Calculated properties

According to DFT-PBEsol, barium-doped HfO2 in the polar Pca2_1 phase, Ba on 3.12% of cation sites with compensating V_O on 1.56% of O sites ((001) film at +3% biaxial strain, one quasi-random Hf31BaO63 cell, single domain, axis 1 the long one and 3 along the polarization as counted from fluorite) (remark: not checked against measurements) has a piezoelectric stress coefficient e33 of -3.34 C/m², a piezoelectric stress coefficient e31 of -6.00 C/m², a piezoelectric stress coefficient e32 of -3.30 C/m², a piezoelectric stress coefficient e15 of -0.98 C/m² and a piezoelectric stress coefficient e24 of 0.06 C/m².
At the DFT (r2SCAN) level, the V_Si–V_N pair in beta-silicon nitride (P6_3/m, no. 176) (charge -1, on the N site with 3 Si at 1.73 Å and the N site with 3 Si at 1.73 to 1.74 Å, atom: N with 1 N at 1.52 Å and 2 Si at 1.72 to 1.76 Å, part of the defect) (remark: the vacancy's electrons may be shared out unevenly) shows a ground-state Bader charge of N of -1.50 e.
According to PBE0-D3(BJ)//ωB97X-D3(BJ), the gas-phase dissociative ionization e⁻ + BCl2(OSiMe3) → BCl(OSiMe3)⁺ + Cl + 2 e⁻ (remark: not checked against measurements) has a thermodynamic threshold (T = 0 K) of 11.05 eV.
According to r2SCAN+rVV10, a shorted capacitor of wurtzite Al0.67Sc0.33N (0001) between Pd(111) electrodes (8 cation planes thick, ordered alloy with zigzag chains of the rarer cation, fcc Pd strained to fit the film, abrupt single-domain model, at the interface that the polarization points away from) (remark: not checked against measurements) has a N(film)–Pd(electrode) contacts per unit interface area of 10.9 per nm², a length of the shortest contact between nitrogen in the film and palladium in the electrode of 2.07 Å, a mean contact distance between the film's nitrogen and the electrode's palladium atoms of 2.11 Å, a Sc(film)–Pd(electrode) contacts per unit interface area of 14.5 per nm², a length of the shortest contact between scandium in the film and palladium in the electrode of 2.65 Å and a mean contact distance between the film's scandium and the electrode's palladium atoms of 3.33 Å.
At the r2SCAN+rVV10 level, butanal adsorbed on Si0.5Ge0.5(100)-(2×1), with one H on each dimer atom (coverage 0.82 per nm², reacted: C4H9O (with H from the surface, on Si)) (remark: not checked against measurements; one random arrangement of the alloy; other products may be lower) shows a reactive adsorption energy E_ads vs. gas-phase adsorbate (more negative = stronger binding) of -1.98 eV.
According to r2SCAN+rVV10, layered hexagonal (held flat) AlN with Zn on 25% of the cation sites and Si on 25% of the cation sites (stress-free, one quasi-random Al24Zn12Si12N48 cell) has a volume per cation of 19.73 Å^3 and a c-to-a ratio of 1.306.
According to hybrid DFT (HSE06), oxygen vacancy near the a-SiO2/a-InGaZnO4 interface (model 2) (0.5 Å into the amorphous InGaZnO4 from interface 2, total charge 0, reaction: among the atoms of the O vacancy + H2, a step that breaks In-Si, Zn-O and H-H and forms In-O, In-O, In-O, In-H, Zn-O, Zn-O and Si-H) (remark: one path at one site in one model; a more direct path may be much lower; not checked against measurements) has a relative energy of the transition state (zero: separated neutral site and H2 gas molecule) of 1.66 eV.
According to scalar-relativistic CCSD(T), an isolated neutral B–V atom pair (lowest electronic state found, relative to the separate atoms) (remark: not checked against measurements) has an interaction energy at a separation of 0.1 Å of 8468.8 eV, an interaction energy at a separation of 0.125 Å of 5948.3 eV, an interaction energy at a separation of 0.15 Å of 4389.0 eV, an interaction energy at a separation of 0.2 Å of 2589.9 eV, an interaction energy at a separation of 0.25 Å of 1623.4 eV and an interaction energy at a separation of 0.3 Å of 1067.2 eV.
According to PBE0-D3(BJ)//ωB97X-D3(BJ), the gas-phase oxidative addition of SiH4 to RhCl(PF3)2 to form RhH(SiH3)Cl(PF3)2 (remark: the same calculation in ωB97M-V missed its lab check on transition metals' reaction enthalpies) has a ΔH of reaction at 298 K of -88.1 kJ/mol.
At the r2SCAN+rVV10 level, a Cl atom (bonded to Mo, and to Zr of the surface; one of 2 alike) of intact adsorbed MoO2Cl2 on clean m-ZrO2(-111) (coverage 0.75 per nm²) (remark: at best metastable, as a reacted form is lower) shows a Cl–Mo bond length of 2.54 Å, a bond length between adsorbate Cl and surface Zr of 2.60 Å and a height above the topmost non-hydrogen atom of the adsorbate-free surface of 1.6 Å.
According to r2SCAN-D4//ωB97X-D3(BJ), the product complex of the gas-phase reaction MoO2Br2 + Si(OCH3)(OSiH3)3 → MoO2(OSi(OSiH3)3)Br + CH3Br (singlet; second reactant: a molecular model of a methoxy group; surface modeled: silica) (remark: not checked against measurements) has an enthalpy at 298 K with respect to the infinitely separated reactants of -50.5 kJ/mol.
According to RPBE//rev-vdW-DF2, Rh(acac)2 + O → Rh(CH3C(O)CHC(CH2)O)(acac) + OH (all species adsorbed on Rh(211)) (acac: acetylacetonate) (remark: this method puts whole depositions too far uphill) has an energy change of the surface reaction, each species adsorbed on its own of -0.29 eV.
At the LC-ωPBE-D3(BJ)/SMD//B3LYP-D4 level, the aqueous oxidation of the Si-Si bond of Si(GeH3)(SiH3)(OH)-SiH3 (a cluster model of SiGe) by HO2⁻ (3 further explicit waters, etchant at 1 mol/L, multistep oxidation) (remark: this method missed its lab check) shows a ΔG‡ at 25 °C (maximum rise in G from the reactants or any prior minimum) of 54.2 kJ/mol and a lg(k/s⁻¹) per bond from Eyring theory at 25 °C and c(etchant) = 1 mol/L of 3.3.
At the optB88-vdW//rev-vdW-DF2 level, CHCHCCH2O* + O* → CHCHCCHO* + OH* on Ru(10-15) (remark: not checked against measurements) shows an energy change of the surface reaction, each species adsorbed on its own of 0.03 eV.
At the r2SCAN+rVV10 level, the 180° domain wall on (010) in polar orthorhombic (Pca21) Hf0.958Si0.042O2 (with the tetragonal pattern kept and the polar layers in register, one random arrangement of 216 sites) (remark: not checked against measurements; the walls aren't all flat) shows a DW energy of 137 mJ/m² and a mean barrier for the wall to move one step, held flat (with oxygen staying in its cation tetrahedron) of 112 mJ/m².
At the hybrid DFT (HSE06) level, interstitial C near the interface of SiO2 on the polar faces of 4H-SiC (6.8 Å into the 4H-SiC from interface 1, the Si face, (0001), of 4H-SiC against SiO2, bonded to 1 C + 2 Si at charge +2, bonded to 1 C + 3 Si at charge -2) (remark: one site in one model; this method missed its lab check) shows an E_opt(+1 → 0) above EV of 4H-SiC of 2.24 eV, an energy gained by relaxing the defect in charge state 0 from the geometry of charge state +1 of 0.54 eV, an E_opt(0 → +1) above EV of 4H-SiC of 1.18 eV, an energy gained by relaxing the defect in charge state +1 from the geometry of charge state 0 of 0.52 eV and a 1D configuration coordinate offset ΔQ, charge states +1/0 of 1.4 amu^½ Å.